Computed values

Formula	Symmetry	Case	Method	Remark	Result
gaseous PCl2(hmds)⁻	-	doublet, anion of: (bis(trimethylsilyl)amino)dichlorophosphine	ωB97X-D3(BJ)	-	Hirshfeld charge on the P atom 0.18 e; Hirshfeld charge on each Cl atom -0.41 e; Hirshfeld charge on the bis(trimethylsilyl)amido ligand -0.36 e; Hirshfeld spin population on the P atom 0.73; Hirshfeld spin population on each Cl atom 0.04; Hirshfeld spin population on the bis(trimethylsilyl)amido ligand 0.18
the aqueous cleavage of the Ge-Si bond of Ge(SiH3)(OH)F-SiH3 (a cluster model of SiGe) by HF	-	3 further explicit waters, etchant at 1 mol/L, associative path	PBE0-D3(BJ)/SMD//B3LYP-D4	this method missed its lab check	Gibbs energy of the reactant complex relative to the separated reactants (25 °C) 16.6 kJ/mol; Gibbs energy of the first intermediate relative to the separated reactants (adduct, 25 °C) 28.5 kJ/mol; Gibbs energy of the second transition state relative to the separated reactants (Ge-Si breaks, 25 °C) 155.3 kJ/mol; Gibbs energy of the second intermediate relative to the separated reactants (with the bond broken and a new group on the center, 25 °C) 144.2 kJ/mol; Gibbs energy of the third transition state relative to the separated reactants (2 H transfers, 25 °C) 148.3 kJ/mol; Gibbs energy of the product complex relative to the separated reactants (25 °C) 0.3 kJ/mol
one added water molecule (whole or as two hydroxyls) in amorphous Ga-Zn oxide (Ga:Zn = 1:1)	-	-	HSE06 (relaxed in HSE06)	a learned potential made the glass; not checked against measurements, and a related check on crystals missed	standard deviation over sites beside voids of the energy as two hydroxyls less that as the whole molecule 0.29 eV
CH3CH(CH3)OH* → CH3CH(CH2)OH* + H* on Ru(0001) with 1.3 hfac ligands per nm² preadsorbed	-	1.59 nm² cell, hfac: hexafluoroacetylacetonate	rev-vdW-DF2	-	C-H distance in the transition state (breaking bond) 1.56 Å; magnitude of the transition state's imaginary frequency (rigid slab) 938 cm-1; net Bader charge on the adsorbate in the transition state 0.01 e; zero-point correction to the forward barrier -0.13 eV
substrate-free (11-20) slab of 8 cation planes cut from hexagonal La2O3 (space group P-3m1)	-	indexed with a = 3.9 Å, b = 3.9 Å, c = 6.1 Å, coverage of 2 HF per 41 Å² on each surface	r²SCAN+rVV10	not checked against measurements	change from the bulk in the spacing between cation layers 1 and 2 (counted from the surface, mean of both faces) 1.6 %; change from the bulk in the spacing between cation layers 2 and 3 (counted from the surface, mean of both faces) 0.2 %; change from the bulk in the spacing between cation layers 3 and 4 (counted from the surface, mean of both faces) 0.5 %; change from the bulk in the spacing between cation layers 4 and 5 (counted from the surface, mean of both faces) -0.6 %
amorphous In-Ga oxide (In:Ga = 1:2)	-	In atom (neighbours O at 2.12, 2.14, 2.15, 2.15 and 2.18 Å; nearest metal Ga at 2.99 Å; 4.32 Å from the defect) at an O vacancy holding one H (charge 0; as H on metal; the missing O was bonded to 1 In and 2 Ga; nearest metals Ga at 1.8 Å, In at 2.2 Å, Ga at 2.3 Å, Ga at 3.3 Å and Ga at 3.7 Å)	r2SCAN	not checked against measurements; a learned potential made the glass; this method's Ga and In couplings were 30 to 70% too small in two measured radicals; the isotropic part lacks core polarization; this form is never the stable one in HSE06	isotropic ¹¹⁵In hyperfine coupling 195 MHz; principal ¹¹⁵In hyperfine value (smallest in size) 191 MHz; principal ¹¹⁵In hyperfine value (middle in size) 191 MHz; principal ¹¹⁵In hyperfine value (largest in size) 204 MHz
(001) superlattice composed of the perovskites SrTiO3 and SrHfO3	-	Pc phase at zero stress, repeating sequence of 1 and 3 cation layers	r²SCAN+rVV10	not checked against measurements	effective coordination number of Ti 4.9; largest displacement of Ti from its ideal site 0.20 Å; mean bond length of Hf 2.070 Å; shortest bond of Hf 2.051 Å; effective coordination number of Hf 6; largest displacement of Hf from its ideal site 0.09 Å
α-cristobalite SiO2(101) with 4.9 single silanols per nm²	-	reaction O-SiHMe(OEt)* + H2O → O-SiHMe(OH)* + EtOH (co-reactant's ligand exchange; following O-H* + SiHMe(OEt)2 → O-SiHMe(OEt)* + EtOH; the grafted Si is bonded to one O of the surface), 1.63 nm² cell	r²SCAN+rVV10	-	highest occupied level of the slab (after the step, with any gaseous product gone, relative to vacuum) -7.91 eV; lowest unoccupied level of the slab (after the step, with any gaseous product gone, relative to vacuum) -1.48 eV; change in the cell's outward dipole (after the step, with any gaseous product gone, from the surface before the step) -0.33 e Å
α-Al2O3	#167	zinc at the aluminum position, net spin moment: 2 μB for charge +1, 1 μB for charge 0	DD-r²SCAN	-	mass-weighted displacement ΔQ between the charge states (+1/0) 3.17 amu^½ Å; largest displacement of an atom between the charge states (+1/0) 0.23 Å
beta-Ga2O3	#12	gadolinium at the gallium position, octahedral Ga site, neutral charge state, defect concentration 1 × 10²⁰ cm⁻³, directionally averaged	r²SCAN + T-matrix and Boltzmann transport	this method missed its lab check	lattice thermal conductivity at 200 K 19.8 W/(m K); lattice thermal conductivity at 400 K 10.3 W/(m K); lattice thermal conductivity at 600 K 7.16 W/(m K)
anatase TiO2	I41/amd	Ni on Ti's site, charge -1, spin 1/2, about D2d symmetry, nucleus: Ni with 6 O at 1.85 to 1.99 Å, part of the defect and with the most spin	DD-PBE0 on HSE06 geometries	not checked against measurements	quadrupole coupling eQVzz/h of ⁶¹Ni 32.4 MHz
SiH3N(CH3)2* splitting into N(CH3)2* and SiH3* on the (112) facet of tetragonal WSi2, Si-terminated, with 12.9 O per nm² preadsorbed	-	A = 1.24 nm²	harmonic transition-state theory on rev-vdW-DF2	this method missed its lab check on clean surfaces' barriers; the surface itself rearranges; may include a further rebuilding of the surface; may be too fast, as any rise to the separated fragments isn't counted	log10 of the forward rate constant in s⁻¹ (200 °C) -5.3; log10 of the forward rate constant in s⁻¹ (300 °C) -2.1; log10 of the forward rate constant in s⁻¹ (400 °C) 0.2; log10 of the reaction probability per collision from the gas (300 °C, if the layer doesn't block it) -9.1
Al,V-codoped polar orthorhombic ZrO2 (Pca2₁) with 3.12% Al and 3.12% V on the cation sites	-	cell and ions relaxed to zero stress, single Zr30AlVO64 SQS cell	r²SCAN+rVV10	-	effective coordination number of Al 5.1; mean bond length of Al 1.939 Å; effective coordination number of Zr 6.5; mean bond length of Zr 2.136 Å; effective coordination number of V 4.8; mean bond length of V 1.841 Å
pristine MgO(100) surface	-	ligand transfer O* + GeF4 → O-GeF3* + F*, which hands F to a top Mg atom (originally bonded to 5 O), cell area 1.41 nm²	r²SCAN+rVV10	the saddle may be that of another motion	zero-point correction to the activation barrier (from the adsorbed state) -0.03 eV; zero-point correction to the transition-state energy (relative to the separated reactants) 0.01 eV
OH-covered monoclinic HfO2(-111) (2.3 terminal OH nm⁻², 2.3 bridging OH nm⁻²)	-	band of the antisymmetric C-H stretch of CH2 bonded to two C (mixed with the antisymmetric C-H stretch of CH2 bonded to C and Si; one mode per cell) at the reacting site after the step O-H* + Si(nPr)Cl3 → O-Si(nPr)Cl2* + HCl, simulation cell of 1.3 nm²	PBEsol	such values missed their lab check in r2SCAN+rVV10; the product may have lower forms	harmonic wavenumber 2974 cm-1
β-Si3N4	-	aluminum at the silicon position complexed with aluminum at the silicon position, most stable geometry for each charge state	HSE06	the supercell may bias an open shell's anisotropy; not checked against measurements	lowest principal value of the elastic dipole (positive if it expands the crystal) (charge -1, Fermi level at the valence band top) 13.7 eV; middle principal value of the elastic dipole (positive if it expands the crystal) (charge -1, Fermi level at the valence band top) 14.6 eV; highest principal value of the elastic dipole (positive if it expands the crystal) (charge -1, Fermi level at the valence band top) 17.4 eV
Si-I	-	germanium at a substitutional site complexed with sulfur at a substitutional site, net spin moment: 0 μB for charge +2, 1 μB for charge +1	DD-r²SCAN	-	transition level above valence band (+2/+1) 0.42 eV; transition level below conduction band (+2/+1) 0.73 eV
pristine tantalum (110) substrate	-	surface Ta atom (bonded to 10 Ta, and to 2 Cl and W of the adsorbate; 0.1 Å above the adsorbate-free surface's top heavy atom) beside the adsorbed product of the step WCl4* → WCl3* + Cl* (earlier: WCl5 dissociates at its bond to Cl), adsorption density 0.81 nm⁻²	r²SCAN ΔSCF on r²SCAN+rVV10 geometries	its lab check passed, but had no case like this; the product may have lower forms	core-level Ta 4f7/2 binding energy (from the Fermi level, calibrated to one measured line) 22.39 eV; core-level Ta 4f7/2 binding-energy shift (relative to the substrate's own line) 0.82 eV; initial-state part of the Ta 4f7/2 shift (relative to the substrate's own line) 0.93 eV; final-state (screening) part of the Ta 4f7/2 shift (relative to the substrate's own line) -0.11 eV
amorphous InGaZnO_x (In/Ga/Zn molar ratio 2/3/1)	-	O atom (bonded to 1 In, 1 Ga and 1 Zn; 3.49 Å from the defect) at an O vacancy holding two H (charge 0; as two H on metals; the missing O was bonded to 1 In and 2 Ga; nearest metals Ga at 2.0 Å, In at 2.1 Å, Ga at 2.5 Å, In at 3.0 Å and Ga at 3.4 Å)	LAK on r²SCAN geometries	such values missed their lab check; a learned potential made the glass	quadrupole coupling C_Q of ¹⁷O 4.06 MHz
polar orthorhombic (Pca21) Hf0.5Zr0.5O2 with Sn on 6.25% of the cation sites	-	(111) thin film, in-plane biaxial strain +2%, one Hf15Zr15Sn2O64 quasirandom supercell, homogeneous ferroelectric switching along the polar/spacer layer-exchange path	r²SCAN+rVV10	not checked against measurements	energy of the reversed state relative to the start, with the dopants left in place 0.5 meV per formula unit; spontaneous polarization (half the charge switched along c) 44.4 μC/cm²; spontaneous polarization (normal to the film) 25.3 μC/cm²
wurtzite GaN	P63mc	interstitial Pt, charge +1, spin 1/2, about C1 symmetry, nucleus: Ga with 4 N at 1.90 to 1.95 Å, 3.63 Å from the atom with the most spin	PBEsol on HSE06 geometries	the isotropic part lacks core polarization	isotropic ⁶⁹Ga hyperfine coupling a -11.9 MHz; axial ⁶⁹Ga hyperfine coupling b (A∥ = a + 2b) 1.43 MHz
Ge	#227	Co_Ge at the perfect screw dislocation, Burgers vector 1/2⟨110⟩, line along ⟨110⟩, core structure: glide set, reconstructed with a double period, one defect per 16.1 Å of line	HSE06 on r²SCAN geometries	not checked against measurements; an electronic state is unsure	most stable charge state (at the core, Fermi level 48% of the way up the gap) -1 e; most stable charge state (in the bulk, Fermi level 48% of the way up the gap) -2 e; transition level above the bulk valence band (0/-1, at the core) 0.20 eV; transition level above the bulk valence band (0/-1, in the bulk) 0.11 eV; transition level above the bulk valence band (-1/-2, in the bulk) 0.25 eV
a-InGaZnO4	-	reaction In-O + NH3 → In-NH2 + H-O of one molecule with one In-O bond, single 2.09 Å bond chosen for low ETS, 5 O around the attacked In, 1 Zn and 2 In around the leaving O, whose other bonds make 93° and 132° with this one	PBE0-D3(BJ) on r²SCAN+rVV10 geometries	the same calculation in r2SCAN+rVV10 missed its lab check on reaction energies; a learned potential made the glass; other bonds change too; the search is unsure in glasses with a metal; includes a lasting rearrangement of the glass	reaction energy (from the free gas and the empty glass, negative if favourable) 0.12 eV
BAs (F-43m) with S on 3.12% of the As sites (1.1×10²¹ cm⁻³)	-	periodic array of neutral dopants, at the undoped r2SCAN lattice, no spin-orbit coupling	TASK on r²SCAN geometries	not checked against measurements	Fermi level above the conduction band edge (undoped host with as many electrons in jellium) 0.313 eV